First-principles data

Within r2SCAN, a (101)-oriented film of IrAuSn4 (~11 Å thick ({111} of the parent cubic lattice)) is found to have a N(E) within ~0.2 eV of EF of 0.377 states/eV per atom.

Within HISS, Hf substituting for Nb in Sc2NbSi2 in P4/mbm (1 in 6) is found to have a N(E) within ~0.4 eV of EF of 0.512 states/eV per atom.

Within MACE-MPA-0 (machine-learned potential), a palladium dopant on a copper site (next to 3 Ga and 6 La) in LaCuGa in P31m, #157 (1/18 substitution) is found to have a ΔE_sub of -1.25 eV.

The (11-20) facet of BaYZn2Ge2 in P-3m1, #164 (thickness t = 8.5 Å) was studied in PET-OMat-S (machine-learned potential), where its surface formation energy equals 0.71 J/m².

The (110) surface of Co2AlSi in P4/mmm (3.8 Å film) was studied in PBEsol, where its N(E) within ~0.2 eV of EF equals 0.905 states/eV per atom, its near-EF spin polarization equals -39.95 % and its highest spin moment of any atom equals 0.647 μ_B.

The (1 1 0) facet of Sc5Pd4Zn in P4/mmm, #123 (thickness t = 4.6 Å) was studied in HSE06, where its computed electronic band gap equals 0.00 eV.

Within r2SCAN+D3(BJ), P substituting for O in H4CdCN2OCl2 in P-1 (1 in 4) is found to have a M_tot per cell of 1 μ_B and a highest spin moment of any atom of 0.371 μ_B.

Ta3Mo3C5N in P2, #3 was studied in PBEsol, where its bulk modulus B0 equals 345 GPa.

Within PBEsol, SrAu8Ag3 in Cm is found to have a ΔHf of -0.17 eV/atom.

Within r2SCAN+D3(BJ)-ATM, a titanium dopant on a molybdenum site in tetragonal SrMoO4 (1/4 substitution) is found to have a M_tot per cell of 2 μ_B and a highest spin moment of any atom of 0.693 μ_B.

Within PBEsol, a chlorine dopant on a fluorine site (site 2 of 4) in BaBr2F8 in I-4, #82 (1/32 substitution) (remark: doubtful) is found to have a cell length c of 7.948 Å.

Within PBEsol+DMFT, Sr2Ti2O5 in P4/mmm, #123 is found to have a largest screened d-shell local moment in the paramagnetic phase of 0.176 μ_B and a maximum equal-time d-shell moment of 1.316 μ_B.

A lead dopant on a gallium site (4-fold site) in BaGa4 in I4/mmm, #139 (1/20 substitution) was studied in r2SCAN+SOC, where its N(E) within ~0.4 eV of EF equals 0.245 states/eV per atom.

Within r2SCAN+D3(BJ)-ATM, Ti3VC2N2 in Cm (remark: doubtful: it includes the strain energy of another functional's geometry) is found to have a ΔHf of -1.40 eV/atom.

Within HSE06, the (1 1 0) facet of CaZnP in C2/m, #12 (thickness t = 11.2 Å) (remark: doubtful: it includes the strain energy of another functional's geometry) is found to have a surface formation energy of 1.13 J/m².

Within r2SCAN, the (1 0 0) facet of ordered Mg0.2Zn0.8Se0.8Te0.2 in Imm2, #44 (thickness t = 8.2 Å) is found to have a surface formation energy of 0.40 J/m².